crystal; system; theory; remark; equilibrium defect charge for any Fermi-level position within the band gap of monolayer MoS2 [e]
O vacancy near the interface between amorphous HfO2 and monolayer MoS2, HfO2 on top; 3.0 Å into the amorphous HfO2 from interface 2, at a site bonded to 4 Hf; TASK; "one site in one model; shallow levels aren't counted; a nearby site is lower; a lower state of another sort isn't counted; a lower structure may be missing"; 2
interstitial O defect in the near-interface region of an amorphous Al2O3/monolayer MoS2 stack; 0.2 Å into the monolayer MoS2 from interface 1, bonded to 1 S at charge 0, bonded to 1 Al + 1 S at charge -2; HSE06+D3(BJ); "one site in one model; shallow levels aren't counted; includes a wider rearrangement of the stack"; 0.00